{"compound": "bare Mo(110)", "system": "Br atom (bonded to 3 Mo of the surface; one of 3 alike) of reacted SiBr4 (split into BrSi (on Mo) and 3 × Br (on Mo)), coverage 0.89 per nm²", "method": "RPBE ΔSCF on r2SCAN+rVV10 geometries", "remark": "its lab check passed, but had no case like this; other products may be lower", "Br 3d5/2 core-level binding energy relative to EF (calibrated against one experimental peak) [eV]": 69.72}
{"compound": "α-Al2O3", "space_group": "R-3c", "system": "Ca on Al's site next to Si on Al's site, charge +2, spin 1, about C1 symmetry, nucleus: O with 4 Al at 1.88 to 2.15 Å and 1 O at 2.13 Å, 7.14 Å from the atom with the most spin", "method": "DD-PBE0 on HSE06 geometries", "isotropic ¹⁷O HFCC [MHz]": -32.3, "¹⁷O dipolar hyperfine coupling T (A∥ = a_iso + 2T) [MHz]": -41.6, "CQ(¹⁷O) [MHz]": -8.83, "∫(ρ↑ − ρ↓) dV over the atom's Voronoi cell [electrons]": 0.505}
{"compound": "unmodified aluminum (111)", "system": "ordered monolayer of the phosphonic acid C12H11O3P (R-PO(OH)2 → RPO3H* + ½ H2, R = biphenyl-4-yl), 3.63 molecules per nm², 1 per cell", "method": "r2SCAN+rVV10 on rev-vdW-DF2 geometries", "remark": "not checked against measurements", "work function of the bare surface [eV]": 4.17}
{"compound": "monoclinic zirconium(IV) oxide", "space_group": "No. 14", "system": "Mg–F defect pair (Mg(Zr)–F(O)), charge -1, on the O site with 3 Zr at 2.05 to 2.16 Å", "method": "DFT-r2SCAN", "mean Bader charge per atom for 2 O atoms lying 2.2 Å from the defect center [e]": -1.32, "q_Bader(O) for one atom 2.3 Å from the defect center [e]": -1.34, "q_Bader(O) for one atom 2.6 Å from the defect center [e]": -1.38, "q_Bader(O) for one atom 2.7 Å from the defect center [e]": -1.38, "q_Bader(Zr) for one atom 2.9 Å from the defect center [e]": 2.66, "q_Bader(Zr) for one atom 3.1 Å from the defect center [e]": 2.66}
{"compound": "free-standing (011) slab of polar orthorhombic (Pca21) Hf0.5Zr0.5O2 with 8 cation layers", "system": "polar axis c, Hf and Zr in alternate planes, at -3% biaxial strain, bare", "method": "r2SCAN+rVV10", "remark": "not checked against measurements; it may have no barrier to the lower form; only metastable", "average bond distance in metal layer 7 counting from the positively polarised surface [Å]": 2.113, "average bond distance in metal layer 8 counting from the positively polarised surface [Å]": 2.069}
{"compound": "wurtzite aluminium nitride", "system": "H–Ga defect pair (H(i)–Ga(Al)), charge -1, Cs symmetry", "method": "PBEsol at r2SCAN's lattice", "average H–Al bond length over 3 bonds to the defect H [Å]": 1.764}
{"compound": "wurtzite beryllium monoxide", "space_group": "No. 186", "system": "As substitutional on O (As(O)), neutral, 1 unpaired electron, 1e20 defects/cm³, averaged over directions", "method": "HSE06 (partly with r2SCAN force constants) + T-matrix and Boltzmann transport", "remark": "the same calculation in r2SCAN missed its lab check; leaves out scattering by the defect's spin or reorientation; from a small supercell, whose images affect the defect strongly", "lattice thermal conductivity κL at 300 K for a boundary mean free path of 20 nm [W/(m K)]": 39.1, "lattice thermal conductivity κL at 300 K for a boundary mean free path of 100 nm [W/(m K)]": 72.8, "lattice thermal conductivity κL at 300 K for a boundary mean free path of 1000 nm [W/(m K)]": 102}
{"compound": "amorphous Ta2O5", "system": "one Kr atom, at one cell's bottleneck, in a ring of 6 Ta and 6 O atoms, centred 1.97 Å from the nearest atom of the undisturbed glass, closest contact Kr to O 2.75 Å", "method": "transition-state theory on r2SCAN+rVV10", "remark": "not checked against measurements; a learned potential made the glass; bonds of the glass change; uncertain by an order of magnitude or more; a real film may be far more permeable", "log₁₀ gas permeability in mol·m/(m²·s·Pa), that cell, dilute limit, 25 °C": -50.5, "log₁₀ gas permeability in mol·m/(m²·s·Pa), that cell, dilute limit, 200 °C": -37.2, "log₁₀ gas permeability in mol·m/(m²·s·Pa), that cell, dilute limit, 400 °C": -30.5}
{"compound": "amorphous In-Zn oxide (In:Zn = 2:1)", "system": "In atom (with a share of the trapped electrons; neighbours O at 2.14, 2.15 and 2.22 Å; nearest metal Zn at 2.69 Å; 3.23 Å from the defect) at an O vacancy holding one H (charge -1; as H on metal; the missing O was bonded to 2 In and 2 Zn; nearest metals Zn at 2.1 Å, Zn at 2.2 Å, In at 2.5 Å, In at 2.5 Å and In at 3.2 Å)", "method": "DFT-r2SCAN", "remark": "not checked against measurements; a learned potential made the glass; the structure isn't a minimum in HSE06; it may ionize in a larger cell; metals trap two of the electrons, and in HSE06 such forms are almost never as stable as charge +1; includes a lasting rearrangement of the glass; without the cell's charged background, about 0.2 eV higher per unit of positive charge; with the core hole its sign may differ", "In 1s XPS binding energy shift (initial-state approximation) referenced to the mean of all In sites in the defect-free film [eV]": 0.45, "initial-state In 1s core-level shift (CLS) from the same atom's binding energy in the pristine structure [eV]": 0.73}
{"compound": "interstitial H near the interface of HfO2/SiO2 on Si0.75Ge0.25(001) strained to Si", "system": "0.0 Å into the Si0.75Ge0.25 from interface 1, the upper (001) face of Si0.75Ge0.25 against SiO2, bonded to 1 Ge + 1 Si at charge +1, bonded to 1 Si at charge -1", "method": "DFT-r2SCAN", "remark": "one site in one model; the same calculation in HSE06 missed its lab check", "ε(+1/0) − E_VBM, Si0.75Ge0.25 [eV]": 0.25, "ε(0/-1) − E_VBM, Si0.75Ge0.25 [eV]": 0.47}
{"compound": "clean GaN(10-10) surface", "system": "ordered monolayer of the sulfonic acid C4H10O3S (R-SO3H → RSO3* + H*, R = butyl, H* on a surface anion), 2.43 molecules per nm², 2 per cell", "method": "optB88-vdW on rev-vdW-DF2 geometries", "remark": "this kind of calculation missed its lab check; such changes were mostly too negative", "work function change upon coating (vacuum level shift, no band bending) [eV]": -0.26}
{"compound": "non-crystalline HfO2 carrying OH at 6.7 nm⁻²", "system": "recoil ejection of Hf from the surface, kick along the outward normal to the Hf atom, which has 7 Hf-O bonds to the surface and lies 4.27 Å below the highest atom, 1.19 nm² cell at 0 K", "method": "DFT-r2SCAN", "remark": "a learned potential made the glass", "average Hf-O bond length to the surface before the kick [Å]": 2.16, "Bader charge on the kicked Hf atom before the kick [e]": 2.63, "mean Bader charge on the bonded O neighbors before the kick [e]": -1.32}
{"compound": "beta-gallium sesquioxide", "space_group": "No. 12", "system": "Zn–Hf defect pair (Zn(Ga)–Hf(Ga)), charge +1, spin 1/2, on the Ga site with 4 O at a mean 1.84 Å and the Ga site with 6 O at a mean 2.00 Å, about C1 symmetry, nucleus: Ga with 4 O at 1.81 to 1.90 Å, 1.9 Å from the atom with the most spin", "method": "r2SCAN on HSE06 geometries", "remark": "the isotropic part lacks core polarization; in a test radical the isotropic part was over 25% off the all-electron value", "A_iso(⁶⁹Ga) [MHz]": -64.3, "⁶⁹Ga anisotropic hyperfine parameter b (A∥ = a + 2b) [MHz]": -1.13}
{"compound": "Pt at the Σ5 symmetric tilt grain boundary on the (310) plane with [001] tilt axis in fcc Rh", "system": "substituting for Rh 1.8 Å from the boundary plane, one solute atom per 0.91 nm²", "method": "DFT-r2SCAN", "remark": "this method missed its lab check", "E_seg vs. substitutional solute in bulk Rh (E_seg < 0: segregation favored) [eV]": -0.05}
{"compound": "the gas-phase ligand exchange WH2(O)Cl2 + BH3 → WH3(O)Cl + BH2Cl", "method": "ωB97X-D3(BJ)", "d(W–H) of the new bond in the first product [Å]": 1.69, "Mayer bond order of the new W-H bond in the first product": 0.95, "W Hirshfeld charge (first product) [e]": 0.56}
{"compound": "gaseous HfCpF", "system": "name: (cyclopentadienyl)fluorohafnium", "method": "binary-encounter-Bethe (BEB) theory on G0W0 levels//ωB97X-D3(BJ)", "remark": "not checked against measurements; spin-contaminated", "electron-impact ionization rate constant (Maxwellian EEDF, Te = 2 eV) [m³/s]": 1.9e-15, "electron-impact ionization rate constant (Maxwellian EEDF, Te = 3 eV) [m³/s]": 9e-15, "electron-impact ionization rate constant (Maxwellian EEDF, Te = 5 eV) [m³/s]": 3.8e-14, "electron-impact ionization rate constant (Maxwellian EEDF, Te = 10 eV) [m³/s]": 1.5e-13}
{"compound": "Ga dangling bond (backed by three N) with the Ga replaced by Ge, near the interface of SiO2 on the polar faces of Al0.25Ga0.75N", "system": "0.5 Å into the Al0.25Ga0.75N from interface 1, the metal face, (0001), of Al0.25Ga0.75N against SiO2", "method": "DFT-r2SCAN", "remark": "one site in one model; includes a wider rearrangement of the stack; the same calculation in HSE06 missed its lab check", "ε(+1/0) − E_VBM, Al0.25Ga0.75N [eV]": 1.49}
{"compound": "fluorine incorporated in place of oxygen in an amorphous Ga-Zn-O network (Ga-to-Zn ratio of 2 to 1)", "system": "at an O site originally bonded to Ga at 1.84 Å, Ga at 1.86 Å, Ga at 1.87 Å", "method": "DFT-HSE06", "remark": "a learned potential made the glass; not checked against measurements; one site in one model", "Fermi level, counted upwards from the conduction band minimum, at which the ion takes two electrons and parts into a neutral O vacancy and a distant ion (charge +1) [eV]": -0.03}
{"compound": "the aqueous conversion of [Ni(NH3)2(H2O)4]³⁺ (octahedral, doublet) to [Ni(NH3)2(H2O)4]³⁺ (octahedral, quartet)", "method": "r2SCAN-D4/SMD//B3LYP-D4 with no outer waters", "remark": "not checked against measurements", "change in standard Gibbs free energy at 25 °C [kJ mol⁻¹]": 89.1}
{"compound": "gaseous NbF4(NEtMe)⁺", "system": "doublet, cation of: (ethylmethylamido)tetrafluoroniobium", "method": "ωB97X-D3(BJ)", "remark": "the ion is at best metastable", "zero-point energy EZP [eV]": 3.239}
{"compound": "MgZnO2 (Pmc21) with Nb on 3.12% of the Zn sites (6.6×10²⁰ cm⁻³)", "system": "ordered alloy, periodic array of neutral dopants, at the undoped r2SCAN lattice, no spin-orbit coupling", "method": "TASK on r2SCAN geometries", "remark": "not checked against measurements", "Fermi level relative to the conduction band minimum of the undoped host at the same electron concentration with a jellium background [eV]": 0.691}
{"compound": "elemental ruthenium", "space_group": "No. 194", "system": "F-O complex (off-center substitutional F at the Ru site, interstitial O), 96-site supercell, 3.32 Å apart, sharing no host neighbours, F beside 3 Ru, O beside 4 Ru", "method": "DFT-r2SCAN", "remark": "not checked against measurements; may include binding to the vacancy beside F; the interaction reaches far, so further shells and periodic images may matter", "E_bind (> 0 attractive, < 0 repulsive) [eV]": 0.132}
{"compound": "TaNI4* → TaNI3* + I* on the N-terminated ε-TaN(10-11) surface", "method": "RPBE//rev-vdW-DF2", "remark": "this method puts whole depositions too far uphill", "ΔE_rxn (species adsorbed separately) [eV]": -1.52}
{"compound": "Pbca-Hf0.5Zr0.5O2 (antipolar orthorhombic polymorph)", "system": "clamped to the polar phase's (011) plane at 0% biaxial strain, in its own lowest orientation, one quasi-random Hf16Zr16O64 cell", "method": "DFT-PBEsol", "remark": "not checked against measurements", "energy relative to the polar orthorhombic Pca2_1 film [meV per formula unit]": -13.6}